| formula | space group | system | method | remark | result |
|---|---|---|---|---|---|
| Si-I | - | Te–Bi defect pair (Te_Si–Bi_Si), charge 0, spin 1/2, about C3v symmetry, nucleus: Si with 4 Si at 2.36 Å, 4.48 Å from the atom with the most spin, mean of 3 alike, the lower in isotropic coupling's size of 2 such | r²SCAN on HSE06 geometries | probably depends on the cell's size | net spin on the atom (in its Voronoi cell) 0.002 electrons |
| HfZrO4 | Pc | Ti–Sc defect pair (Ti_Hf–Sc_Hf), polar orthorhombic phase, Hf and Zr in alternate (001) planes, charge 0, spin 1/2, about C1 symmetry, nucleus: O with 1 Hf at 2.02 Å, 1 Zr at 2.13 Å and 1 Sc at 2.16 Å, 2.71 Å from the atom with the most spin | r²SCAN on HSE06 geometries | a lower, rearranged state exists | net spin on the atom (in its Voronoi cell) 0.052 electrons |
| 4H-SiC | - | defect pair of a vanadium-for-Si substitution and a F-for-C substitution, 4H polytype, charge -1, spin 3/2, on the hexagonal site of Si and the quasi-cubic site of C, about Cs symmetry, nucleus: C with 3 Si at 1.84 to 1.85 Å and 1 V at 2.13 Å, 2.13 Å from the atom with the most spin, mean of 2 alike | r²SCAN on HSE06 geometries | - | net spin on the atom (in its Voronoi cell) 0.010 electrons |
| monoclinic HfO2 | P21/c | S on O's site next to Ta on Hf's site, charge 0, spin 1/2, on the O site with 3 Hf at a mean 2.08 Å, about C1 symmetry, nucleus: Hf with 6 O at 2.04 to 2.34 Å and 1 S at 2.38 Å, 4.43 Å from the atom with the most spin | r²SCAN on HSE06 geometries | - | net spin on the atom (in its Voronoi cell) 0.011 electrons |
| zinc-blende GaAs | F-43m | Si on Ga's site next to a vacancy of As, charge +1, spin 1/2, about Cs symmetry, nucleus: Ga with 4 As at 2.44 to 2.49 Å, 4.04 Å from the atom with the most spin, mean of 2 alike | DD-PBE0 on HSE06 geometries | this charge is never the stable one | net spin on the atom (in its Voronoi cell) 0.027 electrons |
| A-type La2O3 | - | Sr–F defect pair (Sr_La–F_O), charge +1, spin 1/2, on the O site with 6 La at a mean 2.73 Å, about C1 symmetry, nucleus: La with 7 O at 2.29 to 2.82 Å, 2.82 Å from the atom with the most spin | PBEsol on HSE06 geometries | a lower, rearranged state exists | net spin on the atom (in its Voronoi cell) 0.001 electrons |
| low quartz (SiO2) | - | Re-for-Si substitution, charge +1, spin 1, about C2 symmetry, nucleus: Si with 4 O at 1.59 to 1.66 Å, 3.24 Å from the atom with the most spin, mean of 2 alike | DFT-HSE06 | - | net spin on the atom (in its Voronoi cell) 0.008 electrons; net s spin on the atom (in its PAW sphere) 0.002 electrons; net p spin on the atom (in its PAW sphere) 0.003 electrons; net d spin on the atom (in its PAW sphere) 0.003 electrons |
| zircon-type HfSiO4 | - | vacancy–Y defect pair (V_O–Y_Hf), charge 0, spin 1/2, about Cs symmetry, nucleus: Hf with 7 O at 2.06 to 2.24 Å, 3.14 Å from the atom with the most spin | PBEsol on HSE06 geometries | this charge is never the stable one | net spin on the atom (in its Voronoi cell) 0.047 electrons |
| bixbyite Y2O3 | - | H–N defect pair (H_i–N_O), charge -1, spin 1/2, about C1 symmetry, nucleus: Y with 5 O at 2.24 to 2.39 Å, 1 N at 2.43 Å and 1 H at 2.53 Å, with the most spin | DD-PBE0 on HSE06 geometries | this charge is never the stable one | net spin on the atom (in its Voronoi cell) 0.160 electrons |
| diamond-cubic Ge | - | Sb–vacancy pair (V_Ge–Sb_Ge), at the measured lattice, charge 0, spin 1/2, about Cs symmetry, nucleus: Ge with 4 Ge at 2.45 to 2.46 Å, 4.09 Å from the atom with the most spin, mean of 2 alike | DFT-HSE06 | - | net spin on the atom (in its Voronoi cell) 0.037 electrons; net s spin on the atom (in its PAW sphere) 0.004 electrons; net p spin on the atom (in its PAW sphere) 0.018 electrons; net d spin on the atom (in its PAW sphere) 0.001 electrons |
| monoclinic ZrO2 | - | Ti–Mg defect pair (Ti_Zr–Mg_Zr), charge -1, spin 1/2, about C1 symmetry, nucleus: Ti with 7 O at 1.78 to 2.51 Å, part of the defect, 4.22 Å from the atom with the most spin | PBEsol on HSE06 geometries | this charge is never the stable one | net spin on the atom (in its Voronoi cell) -0.001 electrons |